Ti2NbN3 in Pmmm, +2.25% shear strain between [001] and [010]; r²SCAN; DOS within ~0.4 eV of EF: 0.428 states/eV per atom; strain-induced change in total energy: 2.286 meV per atom; shear stress: 3.234 GPa
W3MoTe8 in Pm, at 8 GPa; LDA; DOS within ~0.4 eV of EF: 0.315 states/eV per atom
HfTi₄S₃Se₇ in P3m1, +2.4% (0001) biaxial strain, out-of-plane dimension fixed; GGA-PBEsol; DOS within ~0.4 eV of EF: 0.264 states/eV per atom
LiInIr₄O₈ in F4̄3m; r²SCAN (remark: doubtful); DOS within ~0.4 eV of EF: 0.183 states/eV per atom
VMn₂ in P6₃/mmc, using the TiMn₂ cell parameters; GGA-PBEsol (remark: doubtful: the average over energy may be far from the value at the Fermi level itself, and can even change the other way); DOS within ~0.4 eV of EF: 1.582 states/eV per atom
Sn₄S₅Se₂Te in Cm, +2.25% (001) biaxial strain, out-of-plane dimension fixed; LDA; DOS within ~0.4 eV of EF: 0.142 states/eV per atom; strain-induced change in total energy: 7.357 meV per atom; average in-plane stress (σxx + σyy)/2 (tensile > 0): 2.075 GPa
CeNiPdAl3 in P63/mmc; GGA-PBEsol; DOS within ~0.4 eV of EF: 1.324 states/eV per atom
W₂GeSi₃ in Pm; r2SCAN+rVV10; DOS within ~0.4 eV of EF: 0.121 states/eV per atom
Sn₃N₂P₂ in Pm; GGA-PBE; DOS within ~0.4 eV of EF: 0.183 states/eV per atom
La4Ni3O8 in I4/mmm, -1% biaxial strain in the (001) plane; revPBE (remark: doubtful); DOS within ~0.4 eV of EF: 0.271 states/eV per atom
HfZr₂N₃ in P3̄m1; LAK; DOS within ~0.4 eV of EF: 0.292 states/eV per atom
LiAgFeNi3O8 in R3m; PBE+U; DOS within ~0.4 eV of EF: 0.430 states/eV per atom; spin polarization near the Fermi level: 97.77 %; maximum atom-resolved spin moment: 3.624 μ_B